{"compound": "a-InGaZnO4 at a low density of 5.24 g/cm³", "system": "O atom (bonded to 1 In and 3 Zn at 1.91 to 2.25 Å), defect-free, quenched sample 2", "method": "r2SCAN meta-GGA", "remark": "such values missed their lab check; a learned potential made the glass", "C_Q(¹⁷O) [MHz]": 2.11, "quadrupolar asymmetry parameter ηQ": 0.66}